bare W(110), N atom (in C6H18N3Ti; bonded to 2 C and Ti, and to W of the surface; one of 2 alike) of the adsorbed product of the step Ti(NMe2)4 → Ti(NMe2)3* + NMe2*, coverage 0.88 per nm² / r2SCAN ΔSCF on r2SCAN+rVV10 geometries (remark: its lab check passed, but had no case like this; the product may have lower forms) / binding energy Eb of the nitrogen 1s level with respect to the Fermi energy after calibration to one experimental line 398.42 eV
dissociation of adsorbed NH into adsorbed H and N on Si/Ti-terminated Ti5Si3(0001) / harmonic transition-state theory on rev-vdW-DF2 (remark: this method missed its lab check on barriers; the program warned about an electronic state) / log10 of the rate constant of the forward reaction in s⁻¹ at 200 °C 4.0 / log10 of the rate constant of the forward reaction in s⁻¹ at 300 °C 5.5 / log10 of the rate constant of the forward reaction in s⁻¹ at 400 °C 6.6 / log10(k_rev/s⁻¹) at 300 °C, per site at unit coverages -5.6
reaction Al(CH3CH(CH2)CH3)(N(CH3)2)* → Al(CH3CH(CH2)CH3)* + N(CH3)2* on Al/Sc-terminated Al3Sc(111) / optB88-vdW//rev-vdW-DF2 (remark: this method puts whole depositions too far uphill) / reaction energy relative to isolated adsorbed species, without coadsorbate interactions 0.40 eV
regular Al-O bond near the interface of amorphous Al2O3 on β-Ga2O3(-201), 1.7 Å into the amorphous Al2O3 from interface 1, total charge 0, reaction: among the atoms of Al-O + H2, a step that breaks Al-O and forms Al-H / RPBE (remark: one path at one site in one model; an end point may not be fully relaxed; the path dips below its start; not checked against measurements) / initial-state energy relative to the isolated neutral site and gas-phase H2 2.81 eV
a single W adatom on one layer of pseudomorphic Zn on Cu(100) / PBEsol (remark: the same calculation in r2SCAN+rVV10 missed its lab check on metal adatoms; the adatom is metastable, as it's lower once it enters or rearranges the surface; functionals disagree on its spin; the added element's arrangement is assumed) / adatom adsorption energy, E_ads = E(slab+atom) − E(slab) − E(atom) -3.657 eV
Cl at the Σ3 (111)[1-10] symmetric tilt grain boundary (coherent twin) in fcc Ir, substituting for Ir, 1.3 solute atoms per nm² / r2SCAN + Landauer transport (remark: this method missed its lab check on pure metals' clean boundaries; may not be converged) / excess specific resistance relative to the clean boundary 0.102 fΩ m² / resistance-area product 0.200 fΩ m² / average probability of electron reflection 27.4 % / Landauer G/A 1.373 ×10¹⁵ S/m²
Co (P6_3/mmc, No. 194), freestanding nanowire (growth direction [2-1-10], diameter 0.87 nm), 14 atoms per repeat, 300 K, current along the wire, by projection on atomic spheres / PBEsol / ballistic conductance fraction at undercoordinated sites 75.0 %
the aqueous oxidation of the Ge-Si bond of Ge(OSiH3)2(SiH3)-SiH3 (a cluster model of SiGe under its native oxide) by HO2⁻, 3 further explicit waters, etchant at 1 mol/L, multistep oxidation / r2SCAN-D4/SMD//B3LYP-D4 (remark: this method missed its lab check) / ΔG(separated reactants → reactant complex) at 25 °C 16.8 kJ mol⁻¹ / Gibbs free energy change at 25 °C from the separated reactants to transition state 1 (Si-O bond-forming step) 19.5 kJ mol⁻¹ / free energy of INT1 (bond still intact) relative to isolated reactants at 25 °C -16.4 kJ mol⁻¹ / free-energy change at 25 °C from the separated reactants to the second intermediate (in which the bond is broken and the site left vacant) -22.5 kJ mol⁻¹ / Gibbs energy of the third transition state relative to the separated reactants (Ge-O forms, O-O breaks and H transfer, 25 °C) -19.1 kJ/mol / free energy of the product complex with respect to the isolated reactants at 25 °C -457.1 kJ mol⁻¹
reaction Zr(SiH3)Cl3⁺(g) → Zr(SiH3)Cl2(g) + Cl⁺(g) / ωB97M-V//ωB97X-D3(BJ) (remark: not checked against measurements) / ΔE_diss(0 K) 9.14 eV
the reaction NbCl5* + SiI3* → NbCl4* + SiClI3* on Si-terminated NbSi2(10-12) / rev-vdW-DF2 (remark: this method puts whole depositions too far uphill) / reaction energy relative to isolated adsorbed species, without coadsorbate interactions 0.78 eV
c-In2O3, Vac_In defect, on the In site with 6 O neighbours at a mean 2.19 Å, net spin 0 μB at charge -1 and 1 μB at charge -2, in a metastable form at charge -1 / DD-r2SCAN (remark: one charge is never the lowest (negative U); a lower electronic state was found; the host itself traps this carrier about as well) / double acceptor level (-/2-) above Ev 0.10 eV / double acceptor level (-/2-) below Ec 3.42 eV
α-cristobalite SiO2(101) surface with 4.9 single silanol groups per nm², adsorbed product of the step O-H* + SiH2I2 → O-SiH2I* + HI, coverage 0.61 per nm² / r2SCAN on r2SCAN+rVV10 geometries (remark: the product may have lower forms) / ΔVL on adsorption with respect to the adsorbate-free substrate -0.15 eV
the reaction Ti(CH3)Cp2* → TiCp2* + CH3* on Al-terminated Al3Ti(110) / optB88-vdW//rev-vdW-DF2 (remark: the same calculation in rev-vdW-DF2 missed its lab check; only an estimate, as no saddle converged; the top lies below the separated reactants or products) / reaction barrier measured from the adsorbed reactant 0.20 eV
clean Rh(111) surface, Cl atom (bonded to Si, and to Rh of the surface; one of 4 alike) of intact adsorbed Si2Cl6, coverage 1.01 per nm² / PBEsol ΔSCF on r2SCAN+rVV10 geometries (remark: its lab check passed, but had no case like this; at best metastable, as a reacted form is lower) / binding energy Eb of the chlorine 2p3/2 level with respect to the Fermi energy after calibration to one experimental line 200.02 eV
ZnS (F-43m), slip by 1/2[1-10] on (111), in the shuffle set, with 10×10²⁰ free holes per cm³ / HSE06 on r2SCAN geometries (remark: not checked against measurements) / unstable SFE with out-of-plane relaxation only 912 mJ/m²
perovskite-type LaScO3, (111) film at -2% biaxial strain, space group P21/c, pseudocubic axes a ≤ b ≤ c / LDA (remark: not checked against measurements) / lattice parameter along the a axis 3.939 Å / cell parameter along the b axis 3.981 Å / lattice parameter c 3.981 Å / volume per formula unit 62.36 Å3 / mean bridging-anion bond angle between neighbouring octahedra 148.6 ° / max(abs(α − 90°), abs(β − 90°), abs(γ − 90°)) 1.9 °
gaseous BCl2(OMe), name: dichloro(methoxy)borane / ωB97M-V//ωB97X-D3(BJ) (remark: not checked against measurements; the ion is at best metastable) / AEA -0.40 eV / anion vertical electron detachment energy (VEDE) 1.44 eV
hydroxylated α-Al2O3(0001) with 15.3 × 10¹⁴ bridging OH cm⁻², after replacing 5.1 × 10¹⁴ OH cm⁻² by Br, reaction OH(surface) + HBr(g) → Br(surface) + H2O(g), 1.37 nm² cell / r2SCAN+rVV10 (remark: not checked against measurements; a rebuilt layer, which a real surface needn't reach) / mean differential reaction energy over the range from zero to this coverage 0.47 eV / mean ΔE_rxn from 0.7 nm⁻² up to this coverage 0.49 eV
cyclo-C(CH2CH2)CH(O)CHCHCHCH adsorption structure on Ru(10-11) / rev-vdW-DF2 / nearest-neighbour C_ads–Ru_surf distance 2.13 Å / nearest-neighbour H_ads–Ru_surf distance 1.91 Å / nearest-neighbour O_ads–Ru_surf distance 2.09 Å / intra-adsorbate C–H bond length 1.17 Å / d_max(C-C) within the adsorbate 1.53 Å / intra-adsorbate C–O bond length 1.46 Å
amorphous In3GaZn2O8 with an amorphous HfO2 overlayer, mean line of the regular O atoms inside the amorphous HfO2 in a stack / HSE06 ΔSCF (remark: one small model of the interface; includes this model's interface dipole) / ΔBE(O 1s) vs. the amorphous In3GaZn2O8 interior mean -0.16 eV
OH/NH-covered β-Si3N4(0001), with 6.0 OH nm⁻² and 6.0 NH nm⁻², reaction Ru(tmm)(CO)3 → Ru(tmm)(CO)2* + CO (Ru(tmm)(CO)3 = tricarbonyl(trimethylenemethane)ruthenium) at a full inhibitor layer of bis(dimethylamino)dimethylsilane (bound by SiMe2(NMe2)2 + H* → SiC4H12N* + C2H7N; 2.0 per nm²), 1.50 nm² cell / ωB97M-V//r2SCAN+rVV10 (remark: not checked against measurements; from a constrained structure, not a true saddle; the slab has a lower form) / ETS relative to the separated reactants 2.90 eV / activation energy Ea referenced to the adsorbed state 3.32 eV / increase in TS energy caused by the inhibitor, relative to the uninhibited surface, each at its best site 1.86 eV
OSG network (SiCOH) of composition Si27C18O45H54 with 1.5 silicon atoms per CH3 group, one HCl molecule, at one cell's lowest site, centred 2.92 Å from the nearest atom of the undisturbed glass, closest contact H to O 1.91 Å / PBE0-D3(BJ) on r2SCAN+rVV10 geometries (remark: not checked against measurements; the glass is a bond-switching model) / ΔE_sol (free gas → dissolved state, negative if exothermic) -0.41 eV
clean Cu2O(111), ordered monolayer of the amine C8H19N (R-NH2 → RNH2*, R = octyl), 3.23 molecules per nm², 1 per cell / r2SCAN+rVV10 on rev-vdW-DF2 geometries (remark: not checked against measurements; a non-stoichiometric surface may be more stable; includes a rearrangement of the surface) / grafting energy per molecule from the vapour onto the ungrafted surface (favourable when negative) -2.33 eV
monoclinic HfO2 (P21/c), Au on Hf's site, net spin 1 μB at charge -2 and 0 μB at charge -3 / HISS (remark: it has rearranged away from the named sites; such values missed their lab check) / E_rel (q = -2, from the q = -3 geometry) 2.38 eV / E_rel (q = -3, from the q = -2 geometry) 1.71 eV